formula	case	theory	remark	result
an O vacancy with added N near the interface of amorphous Al2O3 on amorphous InGaZnO4	0.6 Å into the amorphous Al2O3 from interface 1	HISS	one site in one model; shallow levels aren't counted; the passivant doesn't stay bonded at the defect; includes a wider rearrangement of the stack; a more oxidized form may be more stable; its depth differs with its charge	stable charge with the Fermi level at the VBM of amorphous InGaZnO4 5 e
Zn_Si point defect close to the interface of amorphous SiO2 on amorphous InGaZnO4	2.3 Å into the amorphous SiO2 from interface 1, at a site bonded to 4 O	TASK	one site in one model; shallow levels aren't counted; includes a wider rearrangement of the stack	stable charge with the Fermi level at the VBM of amorphous InGaZnO4 2 e; stable charge with the Fermi level at the CBM of amorphous InGaZnO4 -2 e